Calculated properties

Q: What does RPBE on rescaled r2SCAN geometries give for a free-standing 0.8 nm thick (0001) film of molybdenum monophosphide (P-6m2, no. 187) (5 atomic layers, Mo-terminated on both sides, ordered F adlayer of 5.5 atoms/nm² on the top surface, T = 300 K, transport along [1-100]) (remark: not checked against measurements; for the clean film: functionals differ widely on its moments)?
A: The ballistic conductance normalised by that of the bare film for the same transport direction is 0.702.

Q: What does optB88-vdW//rev-vdW-DF2 give for the elementary step SiHI2* → SiI2* + H* on the Si-terminated (011) surface of PtSi (axes b < a < c) (remark: not checked against measurements)?
A: The surface reaction energy ΔE, each adsorbate in its own cell is -0.36 eV.

Task: estimate the CCSD(T)//PBE0-D3(BJ) result for the gas-phase reaction GeMe3(OSiH3) → GeMe3 + OSiH3 (remark: not checked against measurements).
Answer: bond dissociation enthalpy, ΔH_298 477.2 kJ/mol

Task: estimate the r2SCAN-D4//ωB97X-D3(BJ) result for gaseous MoF3Cl (name: chlorotrifluoromolybdenum) (remark: the singlet is spin-contaminated, so the true gap is probably about twice this).
Answer: ΔE_elec(singlet − triplet) 0.45 eV

Task: estimate the DFT-r2SCAN result for a Ga atom (neighbours O at 1.79, 1.82 and 1.82 Å; nearest metal Ga at 3.27 Å; 1.83 Å from the defect) at an O vacancy (charge +1; the missing O was bonded to 2 Ga and 1 Zn; nearest metals Ga at 1.7 Å, Ga at 1.8 Å, Zn at 3.3 Å, Ga at 3.9 Å and In at 3.9 Å) in amorphous InGaZnO4 with a low mass density of 5.24 g cm⁻³ (remark: not checked against measurements; a learned potential made the glass; this method's Ga and In couplings were 30 to 70% too small in two measured radicals; the isotropic part lacks core polarization; this form is never the stable one in HSE06).
Answer: Fermi contact term of the ⁶⁹Ga nucleus 314 MHz, principal value of A(⁶⁹Ga) with the smallest magnitude 287 MHz, principal value of A(⁶⁹Ga) with the second-largest magnitude 288 MHz and ⁶⁹Ga hyperfine principal value (largest in magnitude) 367 MHz

Task: estimate the DFT-PBEsol result for ruthenium metal (P6_3/mmc, no. 194) ((11-22)[11-2-3] shear loading, all other σ_ij = 0) (remark: not checked against measurements).
Answer: engineering shear strain γ_m corresponding to the stress maximum 17.5 %

Task: estimate the PBEsol + Landauer transport result for Si at the Σ3 (112)[1-10] CTB in BCC Mo (taking the place of molybdenum atoms, 1.37 solute atoms per square nanometre) (remark: the same calculation in r2SCAN missed its lab check on pure metals' clean boundaries; may not be converged).
Answer: added area-specific resistance vs. the undoped boundary 0.072 fΩ m², Sharvin-corrected specific resistance 0.720 fΩ m², mean electron reflection probability 47.2 % and Landauer conductance per unit area 0.6552 ×10¹⁵ S/m²

Q: What does optB88-vdW//rev-vdW-DF2 give for CH2CH(ads) → CH2(ads) + CH(ads) on Ir(211) (remark: the same calculation in rev-vdW-DF2 missed its lab check)?
A: The forward barrier E_a,fwd, referenced to the adsorbed reactant is 1.32 eV.

Q: What does ωB97M(2)//PBE0-D3(BJ) give for the gas-phase reaction GeH3(SiH3) → GeH2 + SiH4 (remark: the same calculation in ωB97M-V missed its lab check; the saddle lies below the separated products)?
A: The H_TS − H_reactants at 298 K, single step is 156.6 kJ/mol.

Task: estimate the ωB97M-V//ωB97X-D3(BJ) result for the dissociation of gas-phase CFClBr⁺ into CFCl⁺ and Br (remark: not checked against measurements).
Answer: ΔE of dissociation at 0 K 3.85 eV

Task: estimate the r2SCAN+rVV10 result for Gd-doped wurtzite GaN with Gd on 33.3% of cation sites ((0001) thin film under +1% biaxial strain, one quasirandom Ga32Gd16N48 supercell, monodomain state) (remark: not checked against measurements).
Answer: piezoelectric coefficient e33 1.78 C/m², piezoelectric coefficient e31 -0.63 C/m², piezoelectric coefficient e15 -0.31 C/m² and clamped-film piezoelectric coefficient e31,f -1.54 C/m²

Q: What does B3LYP-D4/C-PCM give for the intermediate in the aqueous cleavage of the Si-C bond of Si(OH)3-CH2Cl (a cluster model of a low-k film, as made or after a plasma) by OH⁻ (3 further explicit waters, etchant at 1 mol/L, associative path; at this point: adduct)?
A: The distance between the central Si and the leaving C is 1.968 Å.

Q: What does r2SCAN ΔSCF give for the mean line of the regular Al atoms 3 to 5.5 Å from the metal in the amorphous Al2O3 in a stack of Mo(110)/a-Al2O3/Mo(110) MIM structure with 6.2 added oxygen atoms per nm² (remark: one small model of the interface; the stack has a lower, rebuilt form; the oxide's binding energies are probably too high)?
A: The XPS binding energy of Al 2p with respect to the Fermi level, calibrated to a single experimental line is 75.41 eV.

Task: estimate the r2SCAN+rVV10 result for the band of the symmetric C-H stretch of CH3 bonded to N (the lower in wavenumber of 2 such; 3 modes per cell) at the reacting site after the step Hf(NEtMe)4 → Hf(NEtMe)3* + NEtMe* on bare Si(100), with buckled dimers (p(2×2)) (1.2 nm² cell) (remark: not checked against measurements; this method's intensities are noisy on Si and Ge, and weak ones by twofold or more; the product may have lower forms).
Answer: infrared intensity per cell for polarization perpendicular to the surface 33 km/mol

Task: estimate the PBE0-D3(BJ) result for gaseous TaMeF4.
Answer: Ta-L bond length (L bound through C) 2.119 Å, shortest center-to-ligand Ta-F distance 1.850 Å, maximum centre–ligand Ta–F bond distance 1.876 Å, intrinsic atomic orbital partial charge on the central tantalum 2.10 e and central-atom Ta charge from Bader charge analysis 3.03 e

Q: What does DD-r2SCAN give for a C atom occupying a Si lattice site (C_Si) in low quartz (silicon dioxide) (net magnetization 1 μB (q = +1), 0 μB (q = 0)) (remark: one vibration describes it poorly; the carrier changes its orbital on the way; such barriers missed their lab check, and real ones can be far lower)?
A: The Marcus activation energy for hole capture by the defect in charge state 0 is 0.00 eV.